| Compound | Symmetry | Case | measured | Theory | Remark | Result |
|---|---|---|---|---|---|---|
| GeBi2Sb2Te7 | P-3m1 | - | - | rev-vdW-DF2 | - | volume 32.4 Å³ per atom |
| L12 hafnium trialuminide | - | - | - | DFT-PBEsol | doubtful | mean magnitude of the group velocity on the Fermi surface 7.682 10⁵ m/s |
| cesium strontium iodide (CsSrI3) | #221 | - | - | DFT-PBEsol | - | electron effective mass 0.33 m_e |
| LaFe2P2 | #139 | -0.8% biaxial strain in the (001) plane | - | DFT (r2SCAN) | - | N(E) within ~0.2 eV of EF 0.717 states/eV per atom |
| PbBi2HfO6 | R3 | - | - | DFT (LDA) | - | mh* (harmonic average over directions) 0.846 m_e |
| VTa2NbS8 | Pmmm | -1% biaxial strain in the (001) plane | - | PET-OMat-S (machine-learned potential) | - | volume 19.7 Å³ per atom |
| ordered Si0.5Ge0.5 | #187 | -1% biaxial strain in the (10-10) plane | Si0.5Ge0.5 (alloy, amorphous): optical gap 1.43 eV (film, hydrogenated a-Si,Ge:H, about 50 at.% Ge, magnetron sputtered, Tauc plot) | hybrid DFT (HSE06) | - | calculated E_gap 0.90 eV |
| PbZrO2Se | #123 | - | - | DFT (LDA) | - | formation energy per atom -2.01 eV/atom |